First-principles data

DD-r²SCAN gives a vacancy of Ti in anatase TiO2 in I41/amd (net spin 2 μB at charge 0 and 1 μB at charge -1, in a metastable form at charge 0) (remark: one charge is never the lowest (negative U); one vibration describes it poorly; such values missed their lab check) an effective phonon energy (charge 0, along the 0/-1 configuration coordinate) of 17 meV, a Huang Rhys factor (charge -1, from the geometry of charge 0) of 76, an effective phonon energy (charge -1, along the 0/-1 configuration coordinate) of 25 meV and an emission width at 0 K (electron capture at charge 0) of 0.43 eV.